Calculations on ordered Ga0.5Al0.5Sb (No. 115) with PBEsol yield a formation energy per atom of -0.11 eV atom⁻¹.

With GAM, we obtain for BrIPdTe (No. 11) (remark: doubtful: it includes the strain energy of another functional's geometry) a mixing energy relative to PdTeI2 and PdTeBr2 in the P21/m structure of -2.938 meV per atom.

With GFN1-xTB (tight binding), we obtain for Al4As3N (No. 38) (+1% biaxial strain in the (010) plane) (remark: doubtful: it relaxed to a cell whose proportions differ from the given one's by over 8%) a strain energy per atom of 0.992 meV per atom and a mean biaxial stress (tension positive) of 0.808 GPa.

With PET-MAD-S 1.6 (machine-learned potential), we obtain for ordered Cs2AgTa0.5Nb0.5Se4 (No. 22) an isotropic aggregate VS of 1.328 km/s and a Debye temperature ΘD from the average sound velocity of 133.6 K.

With r2SCAN+D3(BJ)-ATM+SOC, we obtain for S3Se2Sn3Te (No. 146) an electron effective mass m* of 0.35 m₀.

Calculations on Sn3S2Se4 (P-3m1) (+4.5% biaxial strain in the (0001) plane) with r2SCAN+D3(BJ) yield a volume of 26.2 Å3/atom.

Calculations on Zr2SnPtTe8 (P3m1) with rVV10 yield a N(E) within ~0.4 eV of EF of 0.420 states/eV per atom, a shear modulus (VRH average) of 15.09 GPa, a modulus of elasticity (Hill average) of 39.66 GPa, a stiffness matrix element C11 of 75.18 GPa, a stiffness matrix element C12 of 27.97 GPa and a stiffness matrix element C13 of 20.38 GPa.

With BLYP, we obtain for CrNiSe2 (No. 162) (on the lattice of TiCrSe2) (remark: doubtful) a net magnetic moment μ of 0.77 μ_B/atom.

With PBEsol, we obtain for AlAsGaInP2 (No. 8) a K0 of 74 GPa.

With r2SCAN, we obtain for Ti6CSb2 (P-62m) (remark: doubtful) a ρ(300 K) of 196.4 micro-ohm cm.

With r2SCAN, we obtain for Au2InAlS2Se2 (P1) an electron effective mass m* of 0.68 m₀.

Calculations on Cl3FRb2Ta (No. 71) with PBEsol yield a formation energy per atom of -1.51 eV atom⁻¹.

Calculations on Bi2S2Se (No. 166) (+1.6% uniaxial strain along [1-100]) with rVV10 yield a strain energy per atom of 1.343 meV per atom and a uniaxial normal stress (compression negative) of 0.980 GPa.

Calculations on HfMg3N6Ti2 (No. 12) with PBEsol yield a hole effective mass (harmonic mean over directions) of 0.413 m₀, a shear modulus (VRH average) of 153.2 GPa, a modulus of elasticity (Hill average) of 367.7 GPa, a Poisson's ratio (Voigt–Reuss–Hill average) of 0.201 and a polycrystalline longitudinal sound velocity of 8.347 km/s.

Calculations on Pb6S5Te (No. 12) with PET-OMAD-S (machine-learned potential) yield a shear modulus (VRH average) of 21.93 GPa, a modulus of elasticity (Hill average) of 57.36 GPa, a Poisson's ratio (Voigt–Reuss–Hill average) of 0.308, a polycrystalline longitudinal sound velocity of 3.173 km/s, an isotropic aggregate VS of 1.672 km/s and a Debye temperature ΘD from the average sound velocity of 185.5 K.

With HSE06, we obtain for CuLiO4Sc2 (No. 166) (2 + 2 superlattice) a crystallographic density Dx of 3.672 g cm⁻³, an average nearest-neighbor distance ⟨dNN⟩ of 1.880 angstrom, an a-axis length of 3.213 angstrom, a c-axis length of 68.08 angstrom, a mean Cu–neighbor distance (2 nearest neighbors) of 1.838 angstrom and a mean Li–neighbor distance (2 nearest neighbors) of 1.762 angstrom.

With r2SCAN, we obtain for BeCd2S4Zn (No. 160) (remark: doubtful) a c-axis lattice thermal conductivity at 300 K of 2.042 W/mK.

With r2SCAN+D3(BJ)-ATM, we obtain for N4V2Zn (No. 227) a formation energy per atom of -0.65 eV atom⁻¹.

Calculations on Pb2GeSn (Pmm2) with LDA yield a softest optical mode frequency at q = 0 (negative if unstable) of 22.63 cm-1.

Calculations on L12 HfIr3 (+2.25% shear strain between [001] and [110]) with TPSS yield a N(E) within ~0.2 eV of EF of 0.685 states/eV per atom and a Fermi velocity averaged over the Fermi surface of 4.928 10⁵ m/s.

Calculations on CsKMgSe2 (I-4m2) with PET-OMAD-S (machine-learned potential) yield a softest optical mode frequency at q = 0 (negative if unstable) of 20.31 cm-1.

With PBEsol, we obtain for Hf3ScTi2 (No. 189) a softest optical mode frequency at q = 0 (negative if unstable) of 100.0 cm-1, a ρph(300 K) in the ab plane of 41.49 micro-ohm cm, a ρph(300 K) along c of 65.43 micro-ohm cm, a λ of 0.314 and an electronic mean free path ℓ at 300 K of 4.636 nm.

With PBEsol, we obtain for Hg2Pb2AsP2Sb (C2) (on the lattice of Cd2Pb2AsP2Sb) a N(E) within ~0.2 eV of EF of 0.137 states/eV per atom.

Calculations on BiOSbSr4 (No. 107) (on the lattice of Ba4SbBiO) with r2SCAN yield an average nearest-neighbor distance ⟨dNN⟩ of 2.972 angstrom and an avg. 1NN shell distance (Sr site) of 3.261 angstrom.